crystal & symmetry & method & result & measured \\
\hline
gadolinium yttrium sulfide GdYS$_3$ & Pnma & r2SCAN shifted to the HSE06 gap & n$_∞$ 2.65; electronic part of the relative permittivity (ε$_{el}$) 7.02; n at 589 nm 2.89; long-wavelength Δn 0.037; 589 nm birefringence 0.056; direct optical absorption onset E$_{onset}$ at 1 μm⁻¹ 2.07 eV & - \\
rubidium lithium chromium chloride Rb$_2$LiCrCl$_6$ & P-3m1 & r2SCAN+U+rVV10 shifted to the HSE06 gap & n$_∞$ 1.76; electronic part of the relative permittivity (ε$_{el}$) 3.09; n at 589 nm 1.79; long-wavelength Δn 0.006; 589 nm birefringence 0.006; ν$_d$ 30 & - \\
strontium magnesium oxide SrMgO$_2$ & Pnma & r2SCAN shifted to the HSE06 gap & n$_∞$ 1.78; electronic part of the relative permittivity (ε$_{el}$) 3.16; n at 589 nm 1.80; long-wavelength Δn 0.008; 589 nm birefringence 0.007; ν$_d$ 43 & - \\
barium oxide (BaO) & P6$_3$/mmc & r2SCAN shifted to the HSE06 gap & n$_∞$ 1.95; electronic part of the relative permittivity (ε$_{el}$) 3.81; n at 589 nm 2.00; long-wavelength Δn 0.003; 589 nm birefringence 0.008; ν$_d$ 26 & BaO (Fm-3m): electronic permittivity = 4 (298 K); BaO (rock-salt, Fm-3m): refractive index = 1.98 (at 589 nm) \\
Li2W2O7 & P-1 & r2SCAN shifted to the HSE06 gap & n$_∞$ 1.98; electronic part of the relative permittivity (ε$_{el}$) 3.92; n at 589 nm 2.03; long-wavelength Δn 0.107; 589 nm birefringence 0.115; ν$_d$ 30 & - \\
Li$_2$Th(AsO$_4$)$_2$ & P2$_1$/c & r2SCAN shifted to the HSE06 gap & n$_∞$ 1.76; electronic part of the relative permittivity (ε$_{el}$) 3.09; n at 589 nm 1.78; long-wavelength Δn 0.043; 589 nm birefringence 0.044; ν$_d$ 52 & - \\
Li3AtBr2 & Cc & r2SCAN shifted to the HSE06 gap + spin-orbit coupling & n$_∞$ 1.79; electronic part of the relative permittivity (ε$_{el}$) 3.21; n at 589 nm 1.84; long-wavelength Δn 0.004; 589 nm birefringence 0.006; ν$_d$ 25 & - \\
RaMnPoO$_6$ & P312 & r2SCAN shifted to the HSE06 gap & n$_∞$ 2.10; electronic part of the relative permittivity (ε$_{el}$) 4.41; n at 589 nm 2.19; long-wavelength Δn 0.156; 589 nm birefringence 0.197; ν$_d$ 14 & - \\
cesium silver zinc chloride CsAgZnCl$_4$ & P2$_1$/m & r2SCAN+rVV10 shifted to the HSE06 gap & n$_∞$ 1.76; electronic part of the relative permittivity (ε$_{el}$) 3.09; n at 589 nm 1.79; long-wavelength Δn 0.034; 589 nm birefringence 0.035; ν$_d$ 42 & - \\
C$_{11}$H$_{14}$Cl$_3$NO$_6$ & P2$_1$ & r2SCAN+rVV10 shifted to the HSE06 gap & n$_∞$ 1.63; electronic part of the relative permittivity (ε$_{el}$) 2.64; n at 589 nm 1.64; long-wavelength Δn 0.053; 589 nm birefringence 0.056; ν$_d$ 55 & - \\
lanthanum cerium uranium oxide LaCe$_2$UO$_8$ & Pmmm & r2SCAN+U shifted to the HSE06 gap & n$_∞$ 2.30; electronic part of the relative permittivity (ε$_{el}$) 5.31; n at 589 nm 2.47; long-wavelength Δn 0.151; 589 nm birefringence 0.165; direct optical absorption onset E$_{onset}$ at 1 μm⁻¹ 2.31 eV & - \\
Pb2Cu(OH)2Cl3 & I41/acd & r2SCAN shifted to the HSE06 gap + spin-orbit coupling & n$_∞$ 2.05; electronic part of the relative permittivity (ε$_{el}$) 4.20; n at 589 nm 2.13; long-wavelength Δn 0.008; 589 nm birefringence 0.012; ν$_d$ 17 & - \\
Pb2ZnO2I2 & C2/m & r2SCAN shifted to the HSE06 gap + spin-orbit coupling & n$_∞$ 2.53; electronic part of the relative permittivity (ε$_{el}$) 6.38; n at 589 nm 2.73; long-wavelength Δn 0.285; 589 nm birefringence 0.401; ν$_d$ 8.7 & - \\
LiLaSbH & P4/nmm & r2SCAN shifted to the HSE06 gap + spin-orbit coupling & n$_∞$ 3.72; electronic part of the relative permittivity (ε$_{el}$) 13.9; n at 589 nm 4.07; long-wavelength Δn 0.143; 589 nm birefringence 0.627; direct optical absorption onset E$_{onset}$ at 1 μm⁻¹ 1.00 eV & - \\
silver scandium fluoride Ag$_3$ScF$_6$ & P6$_3$22 & r2SCAN shifted to the HSE06 gap & n$_∞$ 1.63; electronic part of the relative permittivity (ε$_{el}$) 2.67; n at 589 nm 1.65; long-wavelength Δn 0.005; 589 nm birefringence 0.005; ν$_d$ 45 & - \\
chromium uranium technetium oxide Cr$_2$UTcO$_8$ & Cmmm & r2SCAN+U shifted to the HSE06 gap & n$_∞$ 2.76; electronic part of the relative permittivity (ε$_{el}$) 7.62; n at 589 nm 3.27; long-wavelength Δn 0.394; 589 nm birefringence 0.613; direct optical absorption onset E$_{onset}$ at 1 μm⁻¹ 1.95 eV & - \\
chalcopyrite-type zinc tin antimonide & - & r2SCAN+rVV10 shifted to the HSE06 gap & n$_∞$ 3.93; electronic part of the relative permittivity (ε$_{el}$) 15.4; n at 589 nm 3.97; long-wavelength Δn 0.049; 589 nm birefringence 0.330; direct optical absorption onset E$_{onset}$ at 1 μm⁻¹ 0.66 eV & - \\
Y$_2$Te$_4$O$_{11}$ & C2/c & r2SCAN shifted to the HSE06 gap & n$_∞$ 2.08; electronic part of the relative permittivity (ε$_{el}$) 4.32; n at 589 nm 2.13; long-wavelength Δn 0.234; 589 nm birefringence 0.261; ν$_d$ 27 & - \\
rubidium erbium plutonium sulfide Rb$_3$Er$_3$PuS$_8$ & R-3m & r2SCAN+rVV10 shifted to the HSE06 gap & n$_∞$ 2.15; electronic part of the relative permittivity (ε$_{el}$) 4.61; n at 589 nm 2.34; long-wavelength Δn 0.188; 589 nm birefringence 0.362; direct optical absorption onset E$_{onset}$ at 1 μm⁻¹ 2.18 eV & - \\
potassium osmium oxide K$_4$OsO$_4$ & C2/m & r2SCAN shifted to the HSE06 gap & n$_∞$ 1.85; electronic part of the relative permittivity (ε$_{el}$) 3.42; n at 589 nm 1.92; long-wavelength Δn 0.203; 589 nm birefringence 0.234; direct optical absorption onset E$_{onset}$ at 1 μm⁻¹ 2.24 eV & - \\
AgCuHgI4 & P222 & r2SCAN+rVV10 shifted to the HSE06 gap & n$_∞$ 2.35; electronic part of the relative permittivity (ε$_{el}$) 5.52; n at 589 nm 2.60; long-wavelength Δn 0.093; 589 nm birefringence 0.199; direct optical absorption onset E$_{onset}$ at 1 μm⁻¹ 1.71 eV & - \\
MnAlO3 & P-1 & r2SCAN+U shifted to the HSE06 gap & n$_∞$ 2.03; electronic part of the relative permittivity (ε$_{el}$) 4.11; n at 589 nm 2.09; long-wavelength Δn 0.292; 589 nm birefringence 0.335; ν$_d$ 21 & - \\
bismuth ruthenium oxide BiRuO$_4$ & C2/c & r2SCAN shifted to the HSE06 gap & n$_∞$ 3.30; electronic part of the relative permittivity (ε$_{el}$) 10.9; n at 589 nm 4.30; long-wavelength Δn 0.540; 589 nm birefringence 1.393; direct optical absorption onset E$_{onset}$ at 1 μm⁻¹ 1.56 eV & - \\
potassium hexafluorobromate (KBrF$_6$) & R-3m & r2SCAN shifted to the HSE06 gap & n$_∞$ 1.72; electronic part of the relative permittivity (ε$_{el}$) 2.97; n at 589 nm 1.77; long-wavelength Δn 0.028; 589 nm birefringence 0.026; ν$_d$ 21 & - \\
Pb$_4$SeS$_3$ & R-3m & r2SCAN+rVV10 shifted to the HSE06 gap & n$_∞$ 3.80; electronic part of the relative permittivity (ε$_{el}$) 14.5; n at 589 nm 4.71; long-wavelength Δn 0.003; 589 nm birefringence 0.001; direct optical absorption onset E$_{onset}$ at 1 μm⁻¹ 0.94 eV & - \\
2H-tin disulfide & P-3m1 & r2SCAN+rVV10 shifted to the HSE06 gap & n$_∞$ 2.64; electronic part of the relative permittivity (ε$_{el}$) 6.98; n at 589 nm 2.84; long-wavelength Δn 0.122; 589 nm birefringence 0.105; direct optical absorption onset E$_{onset}$ at 1 μm⁻¹ 2.77 eV & refractive index = 2.16 (along c), electronic permittivity = 5.7 (along c, infrared reflectivity), size of the birefringence = 0.69 (CdI2 type, single crystal, at 690 nm) \\
barium protactinium scandium arsenide Ba$_2$PaScAs$_4$ & P2/m & r2SCAN+rVV10 shifted to the HSE06 gap & n$_∞$ 3.67; electronic part of the relative permittivity (ε$_{el}$) 13.4; n at 589 nm 3.79; long-wavelength Δn 0.194; 589 nm birefringence 0.863; direct optical absorption onset E$_{onset}$ at 1 μm⁻¹ 0.67 eV & - \\
BaCo(SeO$_3$)$_2$ & C2/c & r2SCAN+U shifted to the HSE06 gap & n$_∞$ 1.83; electronic part of the relative permittivity (ε$_{el}$) 3.37; n at 589 nm 1.87; long-wavelength Δn 0.128; 589 nm birefringence 0.138; ν$_d$ 32 & - \\
C$_5$H$_6$NO$_3$P & Pna2$_1$ & r2SCAN+rVV10 shifted to the HSE06 gap & n$_∞$ 1.71; electronic part of the relative permittivity (ε$_{el}$) 2.91; n at 589 nm 1.74; long-wavelength Δn 0.219; 589 nm birefringence 0.238; ν$_d$ 33 & - \\
Cu1 O6 Sr2 Te1 & No. 87 & r2SCAN shifted to the HSE06 gap & n$_∞$ 1.96; electronic part of the relative permittivity (ε$_{el}$) 3.83; n at 589 nm 2.01; long-wavelength Δn 0.057; 589 nm birefringence 0.069; ν$_d$ 25 & - \\
radium silver tin sulfide RaAg$_2$SnS$_4$ & I222 & r2SCAN+rVV10 shifted to the HSE06 gap & n$_∞$ 2.41; electronic part of the relative permittivity (ε$_{el}$) 5.83; n at 589 nm 2.58; long-wavelength Δn 0.129; 589 nm birefringence 0.148; direct optical absorption onset E$_{onset}$ at 1 μm⁻¹ 2.89 eV & - \\
barium palladium oxide BaPdO$_3$ & C2/m & r2SCAN shifted to the HSE06 gap & n$_∞$ 2.55; electronic part of the relative permittivity (ε$_{el}$) 6.50; n at 589 nm 2.81; long-wavelength Δn 0.237; 589 nm birefringence 0.294; direct optical absorption onset E$_{onset}$ at 1 μm⁻¹ 2.53 eV & - \\